Computed values

C10H16Br2N2O2S (P-1); r2SCAN+rVV10; electron mass (at 15° from [111]) 15 m_e; electron mass (at 23° from [1−1−1]) 32 m_e
Co2Ca3Te2O12 (P1); r2SCAN+U; electron mass (along [110]) 6.8 m_e; electron mass (at 11° from c) 36 m_e
KMoCl6 (Cm); r2SCAN+U+rVV10; electron mass (at 4° from the normal to the ab plane) 1.4 m_e; electron mass (along b) 1.7 m_e; electron mass (at 4° from a) 1.8 m_e
Ag3Na3P2 (R-3m); r2SCAN meta-GGA; electron mass (in the ab plane) 0.16 m_e; electron mass (along c) 1.3 m_e